Crystal  Symmetry  System  Method  Remark  Result
BaPd2Au  R-3m  (11-20) surface, 6.9 Å film  HISS  -  work function 3.3 eV
ordered Ga$_{0.2}$Al$_{0.8}$P$_{0.4}$Sb$_{0.5}$As$_{0.1}$  C2, #5  -  MACE-MPA-0 (machine-learned potential)  -  energy of formation -0.3 eV per atom
ZrRh3Zn2  P-3m1  -  DFT-PBEsol  -  volume 14 Å³ per atom
Ag$_{5}$In  R3m, #160  -  DFT (r2SCAN)  doubtful  density of states within about 0.4 eV of the Fermi level 0.237 states/eV per atom
YZrN$_{2}$  P4/mmm, #123  (110) face, 7.0 Å thick layer  TM  -  density of states within about 0.2 eV of the Fermi level 0.201 states/eV per atom
Ba2Sr2Ge2AsSe7  P1  far pair  HISS  -  calculated widest gap near the Fermi level 1.120 eV; calculated gap between filled and empty levels 1.120 eV
Al2Te3  Cc  (010) surface, 6.3 Å film  DFT-PBEsol  -  electron affinity 4.3 eV
Ca2Zn4AlGe3  P-4m2  Ga substituting for Ge (5-fold site), 1 in 12  DFT-PBEsol  -  density of states within about 0.4 eV of the Fermi level 0.207 states/eV per atom
TiRu$_{3}$Al$_{2}$  P4/mmm, #123  -  rMS-RPBEl  -  density of states within about 0.4 eV of the Fermi level 0.616 states/eV per atom
LiCeCu$_{2}$P$_{2}$  P$\bar{3}$m1, #164  -  hybrid DFT (HSE06)  -  density of states within about 0.2 eV of the Fermi level 0.033 states/eV per atom; spin polarisation near the Fermi level 9.84 %; largest spin moment on one atom 0.976 μB
HfTaVSi$_{6}$  P2, #3  Ta-site Sc (Sc$_\text{Ta}$), site fraction 1/4  r²SCAN+SOC  -  substitution energy 0.7 eV
BaCu2Al  R-3m  -  hybrid DFT (HSE06)  -  density of states within about 0.2 eV of the Fermi level 0.442 states/eV per atom; mean Fermi velocity 6.601 10⁵ m/s
Cs2PbZn2S4  C2/m  (010) surface, 8.1 Å film  HSE03+SOC  -  electron affinity 2.2 eV
Ti$_{2}$Co$_{3}$Ni  R$\bar{3}$m, #166  Ti-site Sc (Sc$_\text{Ti}$), site fraction 1/8  hybrid DFT (HSE06)  -  spin polarisation near the Fermi level -20.99 %; net spin moment of the cell 9.848 μB; largest spin moment on one atom 1.913 μB
Mo2P3  P-6m2  neutral P vacancy (4-fold site), 35-atom cell, P-rich  DFT-PBEsol  -  defect formation energy 3.1 eV
ordered In$_{0.5}$Al$_{0.5}$N  R3m, #160  neutral antisite In on the Al sublattice (In$_\text{Al}$) (site 1 of 2), 32 atoms/cell  DFT (r2SCAN)  -  mean outward shift of the defect site's first shell of neighbours 0.178 Å; largest shift of a host atom 0.187 Å
ordered Rb$_{1.5}$K$_{0.5}$AuSb  Pm, #6  Rb-site Na (Na$_\text{Rb}$) (site 1 of 3), site fraction 1/12  DFT-PBEsol  -  substitution energy 0.3 eV
VPd  P4/nmm, #129  (001) face, 5.9 Å thick layer  DFT-PBEsol  -  work function 5.0 eV
KLi$_{2}$F$_{3}$  I4/mmm, #139  (100) face, 3.8 Å thick layer  r²SCAN+D3(BJ)  -  electron affinity 0.7 eV
delta-Pd$_{2}$Al$_{3}$  P$\bar{3}$m1, #164  Al-site Ni (Ni$_\text{Al}$) (11-fold site), site fraction 1/27  DFT-PBEsol  doubtful  substitution energy 1.6 eV
LaIrAl  Pnma, #62  neutral Al-site vacancy (V$_\text{Al}$), 24 atoms/cell  r²SCAN+SOC  -  density of states within about 0.4 eV of the Fermi level 0.588 states/eV per atom
Zr4Pt2Pd2AlGa3  Imm2  -  PET-OMAD-S (machine-learned potential)  -  volume 17 Å³ per atom
LaPdGeN  P4/nmm, #129  (100) face, 7.9 Å thick layer  HISS  -  density of states within about 0.2 eV of the Fermi level 0.345 states/eV per atom
SrB$_{6}$  Pm$\bar{3}$m, #221  (110) face, 5.9 Å thick layer  DFT-PBEsol  -  surface energy 3.0 J/m²